{"compound": "bare Au(111)", "system": "ordered monolayer of the carboxylic acid C7HF5O2 (R-COOH → RCOO* + ½ H2, R = pentafluorophenyl), 2.75 molecules per nm², 1 per cell", "method": "optB88-vdW on rev-vdW-DF2 geometries", "remark": "not checked against measurements; noisy by about 0.05 eV; without the herringbone reconstruction", "bare-surface work function Φ_0 [eV]": 5.49}
{"compound": "adsorbate-free W(110) surface", "system": "ordered monolayer of the carboxylic acid C12H25NO2 (R-COOH → RCOO* + ½ H2, R = 11-aminoundecyl), 3.54 molecules per nm², 1 per cell", "method": "r2SCAN+rVV10 on rev-vdW-DF2 geometries", "remark": "not checked against measurements", "bare-surface work function Φ_0 [eV]": 5.02}
{"compound": "bare Ta(110)", "system": "ordered monolayer of the thiol C12H10S (R-SH → RS* + ½ H2, R = biphenyl-4-yl), 3.72 molecules per nm², 2 per cell", "method": "optB88-vdW on rev-vdW-DF2 geometries", "remark": "not checked against measurements; noisy by about 0.05 eV", "bare-surface work function Φ_0 [eV]": 4.98}
{"compound": "bare θ-TaN(0001), ending in Ta", "system": "ordered monolayer of the carboxylic acid C11H5F17O2 (R-COOH → RCOO* + ½ H2, R = 1H,1H,2H,2H-perfluorodecyl), 3.84 molecules per nm², 2 per cell", "method": "rev-vdW-DF2", "remark": "not checked against measurements", "bare-surface work function Φ_0 [eV]": 5.29}
{"compound": "bare TiN(100)", "system": "ordered monolayer of the carboxylic acid C12H22O2 (R-COOH → RCOO* + ½ H2, R = undec-10-enyl), 3.2 molecules per nm², 2 per cell", "method": "optB88-vdW on rev-vdW-DF2 geometries", "remark": "not checked against measurements; noisy by about 0.05 eV", "bare-surface work function Φ_0 [eV]": 3.19}
{"compound": "bare (110)-oriented RuAl surface", "system": "ordered monolayer of the sulfonic acid C6H6O3S (R-SO3H → RSO3* + ½ H2, R = phenyl), 3.19 molecules per nm², 2 per cell", "method": "optB88-vdW on rev-vdW-DF2 geometries", "remark": "not checked against measurements; r2SCAN+rVV10's magnetism here may be an artefact; noisy by about 0.05 eV", "bare-surface work function Φ_0 [eV]": 4.92}
{"compound": "adsorbate-free Pt(111) surface", "system": "ordered monolayer of the phosphonic acid C10H6F17O3P (R-PO(OH)2 → RPO3H* + ½ H2, R = 1H,1H,2H,2H-perfluorodecyl), 3 molecules per nm², 1 per cell", "method": "optB88-vdW on rev-vdW-DF2 geometries", "remark": "not checked against measurements; noisy by about 0.05 eV", "bare-surface work function Φ_0 [eV]": 5.99}
{"compound": "bare ZrN(100)", "system": "ordered monolayer of the thiol C6H6S (R-SH → RS* + ½ H2, R = phenyl), 3.82 molecules per nm², 2 per cell", "method": "optB88-vdW on rev-vdW-DF2 geometries", "remark": "not checked against measurements; noisy by about 0.05 eV", "bare-surface work function Φ_0 [eV]": 2.71}